ZrTa3Ge2 in Fmm2 | GGA-PBEsol | lowest zone-centre optic mode frequency (negative when imaginary): 92.20 cm⁻¹ | λe-ph: 0.427 | electron MFP at room temperature: 4.228 nm
L21 TiFe2Sn, +5.4% shear, axes [001] and [110] | HSE | lowest zone-centre optic mode frequency (negative when imaginary): 230.1 cm⁻¹
SrPt3In2 in P6/mmm, on the lattice of SrPt3Al2 | rev-vdW-DF2 | lowest zone-centre optic mode frequency (negative when imaginary): 16.94 cm⁻¹
Zr6Ta3Ir2Rh in Cmmm | PET-OMAD-S (machine-learned potential) | lowest zone-centre optic mode frequency (negative when imaginary): 43.95 cm⁻¹
Pb2Ge3 in C2/m | GGA-PBEsol | lowest zone-centre optic mode frequency (negative when imaginary): 27.32 cm⁻¹
GeAsSe in Pnna, +2.25% uniaxial strain parallel to [010] | rVV10 | lowest zone-centre optic mode frequency (negative when imaginary): 22.25 cm⁻¹
TaNbPd4 in Pmmm | GGA-PBEsol | lowest zone-centre optic mode frequency (negative when imaginary): 81.76 cm⁻¹ | λe-ph: 0.379 | electron MFP at room temperature: 7.896 nm
BeTe in P42/mnm, +1% uniaxial strain parallel to [110] | r²SCAN | lowest zone-centre optic mode frequency (negative when imaginary): 25.87 cm⁻¹ | ε∞ (isotropic average): 6.520 | orientationally averaged refractive index in the long-wavelength limit: 2.553 [experimental value: unstrained BeTe (F-43m): refractive index 2.65 (at 589 nm); unstrained BeTe (zinc blende, F-43m): electronic permittivity 7 (298 K, infrared reflection)]